Computed values

[LDA] Ni2GeSi (space group Pmn21): average DOS within approximately ±0.2 eV of the Fermi level = 0.292 states/eV per atom
[PBEsol] ferric oxide(0001) (space group R-3c), film thickness 6.6 Å: average DOS within approximately ±0.2 eV of the Fermi level = 0.781 states/eV per atom, spin polarisation in the vicinity of the Fermi level = -92.16 %, largest on-site spin moment = 2.962 μB
[optB86b-vdW] orthorhombic platinum silicide(001), film thickness 11.8 Å: average DOS within approximately ±0.2 eV of the Fermi level = 0.278 states/eV per atom
[PBEsol] hcp ruthenium (space group P63/mmc): average DOS within approximately ±0.2 eV of the Fermi level = 0.828 states/eV per atom
[LDA] dhcp aluminum(0001) (space group P63/mmc), film thickness 11.8 Å (remark: doubtful): average DOS within approximately ±0.2 eV of the Fermi level = 0.487 states/eV per atom
[PBEsol] PtS2 (space group Pa-3), (110) surface, 10.3 Å film: average DOS within approximately ±0.2 eV of the Fermi level = 0.572 states/eV per atom
[PBE] 2H-TaS2 (space group P63/mmc), sheet, 3 layers: average DOS within approximately ±0.2 eV of the Fermi level = 0.735 states/eV per atom
[PW91] PdCu3As2 (space group P-4m2), (001) surface, 11.8 Å film: average DOS within approximately ±0.2 eV of the Fermi level = 0.451 states/eV per atom
[r2SCAN] copper(II) selenide(110) (space group F-43m), film thickness 3.8 Å: average DOS within approximately ±0.2 eV of the Fermi level = 1.024 states/eV per atom
[PBE] Al3Zn(111) (space group Pm-3m), film thickness 11.6 Å (remark: doubtful): average DOS within approximately ±0.2 eV of the Fermi level = 0.447 states/eV per atom
[optB86b-vdW] rock-salt ScS (space group Fm-3m), (110) surface, 5.5 Å film: average DOS within approximately ±0.2 eV of the Fermi level = 0.685 states/eV per atom
[PBEsol] MoFe2B4 (space group Immm), (001) surface, 6.3 Å film: average DOS within approximately ±0.2 eV of the Fermi level = 0.569 states/eV per atom, spin polarisation in the vicinity of the Fermi level = -25.58 %, largest on-site spin moment = 1.575 μB
[r2SCAN] LuIn3(111) (space group Pm-3m), film thickness 7.8 Å (remark: doubtful): average DOS within approximately ±0.2 eV of the Fermi level = 0.522 states/eV per atom
[PBE+D3(BJ)] Hf2VS6 (space group C2/m): average DOS within approximately ±0.2 eV of the Fermi level = 0.477 states/eV per atom, spin polarisation in the vicinity of the Fermi level = 94.12 %, largest on-site spin moment = 0.981 μB
[PBE] TaMo, film with its surfaces parallel to the (010) planes, ~14 Å thick ({110} of the parent cubic lattice), outermost Ta replaced by W: average DOS within approximately ±0.2 eV of the Fermi level = 0.660 states/eV per atom
[PBE] HfNbAl6 (space group C2/m): average DOS within approximately ±0.2 eV of the Fermi level = 0.273 states/eV per atom
[LDA] NiHgAl4 (space group R-3m), (11-20) surface, 8.3 Å film: average DOS within approximately ±0.2 eV of the Fermi level = 0.427 states/eV per atom
[PBE] CoNiAl (space group P3m1): average DOS within approximately ±0.2 eV of the Fermi level = 1.039 states/eV per atom, average Fermi velocity = 2.153 10⁵ m/s, spin polarisation in the vicinity of the Fermi level = -37.08 %, largest on-site spin moment = 1.164 μB
[WC] W2MoSi6 (space group Fmmm), (001) surface, 20.4 Å film: average DOS within approximately ±0.2 eV of the Fermi level = 0.307 states/eV per atom
[PBE] WMo(100) (space group Cmmm), film thickness 6.3 Å: average DOS within approximately ±0.2 eV of the Fermi level = 1.256 states/eV per atom
[PBE] PdNiGe2 (space group Pmn21): average DOS within approximately ±0.2 eV of the Fermi level = 0.290 states/eV per atom
[RPBE] NbCu (space group P63/mmc), (11-20) surface, 8.0 Å film: average DOS within approximately ±0.2 eV of the Fermi level = 0.741 states/eV per atom
[WC] B1 titanium carbide(001), film thickness 10.7 Å: average DOS within approximately ±0.2 eV of the Fermi level = 0.158 states/eV per atom
[PBE] L12 TiPt3 (remark: doubtful): average DOS within approximately ±0.2 eV of the Fermi level = 0.390 states/eV per atom
[WC] FeB-type TiSi (space group Pnma): average DOS within approximately ±0.2 eV of the Fermi level = 0.298 states/eV per atom
[LDA] Pt2InAs(100) (space group Pmn21), film thickness 3.7 Å: average DOS within approximately ±0.2 eV of the Fermi level = 0.636 states/eV per atom
[LDA] hcp lithium(0001) (space group P63/mmc), film thickness 5.1 Å: average DOS within approximately ±0.2 eV of the Fermi level = 0.549 states/eV per atom
[rev-vdW-DF2] CeTe3 (space group Cmcm), sheet, 1 layer (remark: doubtful): average DOS within approximately ±0.2 eV of the Fermi level = 1.977 states/eV per atom
[r2SCAN+D3(BJ)] B2 CuZn: average DOS within approximately ±0.2 eV of the Fermi level = 0.241 states/eV per atom, average Fermi velocity = 13.34 10⁵ m/s
[PBE+D3(BJ)] cadmium silicon arsenide(11-20) (space group R3m), film thickness 6.1 Å: average DOS within approximately ±0.2 eV of the Fermi level = 0.614 states/eV per atom
[PBE] Ag2In(11-20) (space group R3m), film thickness 4.5 Å (remark: doubtful): average DOS within approximately ±0.2 eV of the Fermi level = 0.512 states/eV per atom
[PBEsol] PtCu3 (space group Pm-3m): average DOS within approximately ±0.2 eV of the Fermi level = 0.458 states/eV per atom